Simulation summary

| crystal | space group | system | method | remark | result |
|---|---|---|---|---|---|
| wurtzite AlN | P63mc | Hf on Al's site next to Ti on Al's site, charge 0, spin 1, about C1 symmetry, nucleus: Al with 4 N at 1.85 to 1.90 Å, 3.15 Å from the atom with the most spin | DD-PBE0 on HSE06 geometries | - | quadrupole coupling eQVzz/h of ²⁷Al 2.68 MHz; net spin on the atom (in its Voronoi cell) 0.010 electrons |
| ZrSiO4 | I41/amd | Al on Si's site next to a vacancy of O, charge 0, spin 1/2, about Cs symmetry, nucleus: Zr with 7 O at 2.07 to 2.25 Å, 3.69 Å from the atom with the most spin | HSE06 | the isotropic part lacks core polarization | axial ⁹¹Zr hyperfine coupling b (A∥ = a + 2b) -9.74 MHz |
| isolated GeO2(100) slab of 6 cation planes built from the α-PbO2-like Pbcn phase | - | indexed on a 4.3 × 5.3 × 4.8 Å cell, with 1 HF taken up on each face per 25 Å² cell | r²SCAN on r²SCAN+rVV10 geometries | not checked against measurements; sensitive to the arrangement of H | magnitude of the difference between its faces' vacuum levels 0.00 eV |
| the reaction Si2H6* → 2 SiH3* on Mo(110) precovered with 2.3 (Cp) per nm² | - | 1.75 nm² cell | RPBE//rev-vdW-DF2 | the path may rise further; any barrier to entering the layer is left out; only an estimate, as no saddle converged | energy of the transition state relative to the gas-phase reactant 0.64 eV |
| silicon (111) surface terminated with one OH group per outermost atom | - | band of the antisymmetric C-H stretch of CH3 bonded to Si (6 modes per cell) at the reacting site after the step O-H* + SiMe3(NMe2) → O-SiMe3* + HNMe2, 1.2 nm² cell | r²SCAN+rVV10 | an idealized termination; the product may have lower forms | harmonic wavenumber of the band's lowest mode 3076 cm-1; harmonic wavenumber of the band's highest mode 3118 cm-1; harmonic wavenumber (as seen by a field normal to the surface) 3092 cm-1; harmonic wavenumber (as seen by a field parallel to the surface) 3100 cm-1 |
| neutral Si–N hydrolysis of Si(NH2)2(OH)-NHSiH3 (Si3N4 cluster model) in water | - | 2 further explicit waters, in pure water, associative path | r²SCAN-D4/SMD//B3LYP-D4 | this method missed its lab check; in ωB97M-V/SMD it lies below a neighboring minimum, so is no barrier from that side | Gibbs energy of the third transition state relative to the separated reactants (H transfer, 25 °C) 13.7 kJ/mol |
| (111) face of bare iridium | - | ordered monolayer of the phosphonic acid C2H7O3P (R-PO(OH)2 → RPO3H* + ½ H2, R = ethyl), 4.49 molecules per nm², 2 per cell | r²SCAN+rVV10 on rev-vdW-DF2 geometries | not checked against measurements | work function of the uncoated surface 5.64 eV |
| amorphous oxide with a metal composition of In:Ga:Zn = 1:1:2 | - | O atom (bonded to 2 In and 1 Zn; 3.91 Å from the defect) at interstitial H (charge +1; as a hydroxyl; nearest metals Zn at 2.4 Å, In at 2.6 Å, In at 2.7 Å, Zn at 2.9 Å and Zn at 3.0 Å) | r²SCAN | not checked against measurements; a learned potential made the glass; without the cell's charged background, about 0.2 eV higher per unit of positive charge; with the core hole its sign may differ | initial-state O 1s binding-energy shift (relative to its element's mean in the defect-free film) -0.15 eV; initial-state O 1s binding-energy shift (relative to the same atom without the defect) 0.11 eV |
| reaction Al(N(CH3)2)(acac)* → Al(N(CH3)2)* + acac* on Al/Cu-terminated θ-CuAl2(101) | - | acac: acetylacetonate | harmonic transition-state theory on rev-vdW-DF2 | this method missed its lab check on barriers; DFT didn't follow the whole path | log10 of the forward rate constant in s⁻¹ (200 °C) -1.3; log10 of the forward rate constant in s⁻¹ (300 °C) 1.3; log10 of the forward rate constant in s⁻¹ (400 °C) 3.1; log10 of the backward rate constant in s⁻¹ (300 °C, per site at unit coverages) 6.1 |
| Nb2N | P-31m | Ti migration by the vacancy mechanism, on Nb's site, paired with a vacancy of Nb | optB86b-vdW on r²SCAN geometries | not checked against measurements; activation energies built on it missed their lab check | migration barrier (within the (001) plane) 3.06 eV; upper bound on the migration barrier (in all three dimensions) 3.49 eV; top of the highest hop in which the guest moves (above the lowest guest-vacancy pair) 2.69 eV |
| H/Ge(001)-(2×1) | - | neutral Te atom on Ge's site, 1.28 nm² cell | HSE06-D3(BJ)//r²SCAN+rVV10 | r2SCAN+rVV10 missed its lab check; its electronic state is in doubt | segregation energy from the ninth atomic layer to the second atomic layer (negative if favourable) -0.61 eV; segregation energy from the ninth atomic layer to the third atomic layer (between the dimer rows) (negative if favourable) -0.35 eV; segregation energy from the ninth atomic layer to the fourth atomic layer (between the dimer rows) (negative if favourable) -0.15 eV; segregation energy from the ninth atomic layer to the fourth atomic layer (under a dimer row) (negative if favourable) 0.15 eV; segregation energy from the ninth atomic layer to the sixth atomic layer (negative if favourable) -0.01 eV; segregation energy from the ninth atomic layer to the top atomic layer, with that site's H gone to the gas as ½ H2 (negative if favourable) -1.79 eV |
| zinc-blende GaP | F-43m | Zn migration by the vacancy mechanism, path: the lowest for long-range travel, on Ga's site, paired with a vacancy of Ga, charge -4 | r²SCAN | the pair may not be bound; a rival form or path lies close; not checked against measurements | migration volume (positive if pressure raises the barrier) 0.5 Å³; slope of the migration barrier with tensile biaxial strain in the (001) plane (minimum over orientations) -51 meV/%; slope of the migration barrier with tensile biaxial strain in the (001) plane (maximum over orientations) 93 meV/%; slope of the migration barrier with tensile strain under uniaxial stress along [110] (minimum over orientations) -28 meV/%; slope of the migration barrier with tensile strain under uniaxial stress along [110] (maximum over orientations) 61 meV/% |
| WBr* → W* + Br* on Si-terminated tetragonal WSi2(112) with 14.5 Si/nm² precoverage | - | 1.24 nm² cell | harmonic transition-state theory on rev-vdW-DF2 | this method missed its lab check on clean surfaces' barriers; the surface itself rearranges; the layer rearranges into a lower form than its reference; the barrier may be too high, as the path starts above the reactants' lowest state; the search may have missed a lower arrangement of the layer | log10 of the forward rate constant in s⁻¹ (200 °C) 4.4; log10 of the forward rate constant in s⁻¹ (300 °C) 5.8; log10 of the forward rate constant in s⁻¹ (400 °C) 6.7 |
| cubic diamond (C) | - | substitutional Pt, charge -2, spin 1, about C3v symmetry | PBEsol on HSE06 geometries | the ground state is unsure | net spin on all the C atoms 1.46 electrons; net spin on all the Pt atoms 0.54 electrons |
| Ti3SiC2 | P63/mmc, no. 194 | vacancy-mediated Rh diffusion, on Si's site, paired with a vacancy of Si | optB86b-vdW on r²SCAN geometries | not checked against measurements | solute-vacancy binding energy (positive if they attract) -0.01 eV |
| GaAs | F-43m | C on As's site at the As core of the Frank partial of vacancy type, Burgers vector 1/3⟨111⟩, line along ⟨110⟩, fault plane (111), lowest core structure found, one defect per 16.0 Å of line | r²SCAN | - | distance from C to its nearest atom (at the core, charge -1) 2.00 Å; Löwdin charge of C (at the core, charge -1) -0.78 e; distance of its best site from the core's centre (charge -1) 5.5 Å; excess Voronoi volume of its best site in the clean core (charge -1) -5.8 % |